Computed values

As4Se8Si (space group F-43m, cubic), Ge on the As site (Ge_As), in the growth that favours it most / r²SCAN+rVV10 with HSE06 band edges / formation energy with Fermi level in mid gap: 0.39 eV
Ba4PtTi2O10 (barium platinum titanium oxide) (space group Cmce, orthorhombic), F on the O site (F_O), site 8f at 0 0.23 0.35, in the growth that favours it most / r²SCAN with HSE06 band edges / formation energy with Fermi level in mid gap: 0.95 eV
As3Ge2Si (space group C2/m, monoclinic), N on the As site (N_As), site 4i at 0.34 0 0.33, in the growth that favours it most / r²SCAN+rVV10 with HSE06 band edges / formation energy with Fermi level in mid gap: 2.42 eV
GeHf3O8 (space group P-43m, cubic), Hf-site vacancy (V_Hf), in the growth that favours it most / r²SCAN with HSE06 band edges / formation energy with Fermi level in mid gap: 1.89 eV